Calculated properties

1. beta-tungsten: LAK density of states within about 0.4 eV of the Fermi level 0.348 states/eV per atom
2. Pd4Ni2Ge2Si (Amm2), neutral Si vacancy, 36-atom cell: r²SCAN density of states within about 0.4 eV of the Fermi level 0.390 states/eV per atom
3. Ni$_{4}$LaB (P$\bar{3}$1m, No. 162), B-site Al, 1/6 substitution: BEEF-vdW density of states within about 0.4 eV of the Fermi level 0.637 states/eV per atom
4. Sn$_{3}$Y$_{10}$As$_{3}$ (P$\bar{6}$2m, No. 189), neutral Sn on the As site, 32 atoms per supercell: SOGGA11 density of states within about 0.4 eV of the Fermi level 0.711 states/eV per atom
5. La2CrIr3P4 (P-4m2), neutral Cr-on-P antisite (site 1 of 3), 30-atom cell: HSE12s (remark: not the ground state) density of states within about 0.4 eV of the Fermi level 0.306 states/eV per atom, spin polarisation near the Fermi level -6.60 %, net spin moment of the cell 12.95 μB, largest spin moment on one atom 3.475 μB
6. Pd$_{2}$RhY$_{3}$Mg$_{3}$ (P31m, No. 157), neutral B in an interstitial position, 27 atoms per supercell: GGA-PBEsol density of states within about 0.4 eV of the Fermi level 0.677 states/eV per atom
7. inverse perovskite InLa$_{3}$O, neutral La vacancy, 40 atoms per supercell: GGA-PBEsol density of states within about 0.4 eV of the Fermi level 0.695 states/eV per atom
8. Pd4Ag3Cu (C2/m): HSE06 density of states within about 0.4 eV of the Fermi level 0.309 states/eV per atom
9. Bi$_{3}$Ca$_{5}$O$_{12}$ (P$\bar{6}$2m, No. 189), neutral Bi vacancy, 40 atoms per supercell: mBEEF density of states within about 0.4 eV of the Fermi level 0.255 states/eV per atom
10. Ga3Al5N7As (Cm): revTPSS density of states within about 0.4 eV of the Fermi level 0.032 states/eV per atom
11. Ti$_{5}$RbSe$_{8}$ (C2/m, No. 12), neutral native Ti interstitial, 28 atoms per supercell: r²SCAN density of states within about 0.4 eV of the Fermi level 0.682 states/eV per atom
12. Al$_{2}$Ir$_{2}$CrTi$_{2}$Mg (P$\bar{4}$m2, No. 115), Ir-site Au (14-fold site), 1/8 substitution: r²SCAN (remark: doubtful: the cells may be in different spin or electronic states, so their differences needn't come from the stated change) density of states within about 0.4 eV of the Fermi level 0.319 states/eV per atom, spin polarisation near the Fermi level 16.67 %, net spin moment of the cell 0.247 μB
13. famatinite-type Cu$_{3}$AsSe$_{4}$: BEEF-vdW density of states within about 0.4 eV of the Fermi level 0.388 states/eV per atom
14. AuRh$_{3}$Y$_{2}$ (R$\bar{3}$m, No. 166): r²SCAN density of states within about 0.4 eV of the Fermi level 0.739 states/eV per atom
15. Y6Ge2SbSe3 (P-1), S substituting for Se (site 2 of 2), 1 in 12: GGA-PBEsol density of states within about 0.4 eV of the Fermi level 0.246 states/eV per atom
16. SnZn$_{2}$Pt$_{9}$ (P4/mmm, No. 123), Pt-site Pd (site 2 of 4), 1/18 substitution: r2SCAN+SOC density of states within about 0.4 eV of the Fermi level 0.689 states/eV per atom
17. Al$_{4}$Ni$_{2}$MoTi (Pmm2, No. 25), Mo-site Mn, 1/4 substitution: LDA density of states within about 0.4 eV of the Fermi level 0.729 states/eV per atom, spin polarisation near the Fermi level -3.16 %, net spin moment of the cell 1.575 μB, largest spin moment on one atom 2.018 μB
18. Pd$_{2}$HfSr (P4/mmm, No. 123): r²SCAN density of states within about 0.4 eV of the Fermi level 0.564 states/eV per atom
19. ScHfAl4 (F-43m): BEEF-vdW density of states within about 0.4 eV of the Fermi level 0.409 states/eV per atom
20. Ru$_{2}$YbGe$_{2}$ (I4/mmm, No. 139), neutral Ge on the Ru site, 25 atoms per supercell: HSE06 density of states within about 0.4 eV of the Fermi level 0.387 states/eV per atom
21. Zr$_{5}$Si$_{3}$N (P6$_{3}$/mcm, No. 193), Zr-site Nb (8-fold site), 1/20 substitution: vdW-DF3-opt1 density of states within about 0.4 eV of the Fermi level 0.417 states/eV per atom
22. NbTi$_{3}$C$_{2}$N$_{2}$ (Pm, No. 6): GGA-PBEsol density of states within about 0.4 eV of the Fermi level 0.349 states/eV per atom
23. Al$_{2}$Cu$_{3}$CoHf$_{2}$ (P3m1, No. 156), Cu-site Ni (next to 3 Al, 3 Co, 1 Cu and 4 Hf), 1/12 substitution: r²SCAN density of states within about 0.4 eV of the Fermi level 0.476 states/eV per atom
24. SnCu$_{2}$MgTe$_{4}$ (P$\bar{4}$2m, No. 111), neutral Te on the Sn site, 32 atoms per supercell: optB88-vdW density of states within about 0.4 eV of the Fermi level 0.234 states/eV per atom
25. RuB (ruthenium monoboride) (P$\bar{6}$m2, No. 187), Ru-site Ni, 1/18 substitution: GGA-PBEsol density of states within about 0.4 eV of the Fermi level 0.351 states/eV per atom
26. CrMo$_{7}$ (R$\bar{3}$m, No. 166): HSE06 density of states within about 0.4 eV of the Fermi level 0.479 states/eV per atom
27. ordered WSe$_{0.5}$Te$_{1.5}$, free-standing 2D crystal: r2SCAN+rVV10 density of states within about 0.4 eV of the Fermi level 0.193 states/eV per atom
28. NiIr$_{3}$Si$_{2}$ (P$\bar{4}$m2, No. 115), Si-site As, 1/8 substitution: SCAN+rVV10 density of states within about 0.4 eV of the Fermi level 0.562 states/eV per atom
29. ScYSe$_{2}$ (P$\bar{3}$m1, No. 164): HSE06 density of states within about 0.4 eV of the Fermi level 0.462 states/eV per atom
30. Ti2RhGa3 (P63/mmc), Si substituting for Ga (11-fold site), 1 in 18: HISS density of states within about 0.4 eV of the Fermi level 0.351 states/eV per atom
31. Au$_{3}$Ba$_{2}$Ge (Pmm2, No. 25), neutral Ge on the Au site (next to 1 Au and 2 Ge), 24 atoms per supercell: r²SCAN density of states within about 0.4 eV of the Fermi level 0.485 states/eV per atom
32. Te (tellurium) (Pm$\bar{3}$m, No. 221): rMS-RPBEl density of states within about 0.4 eV of the Fermi level 0.587 states/eV per atom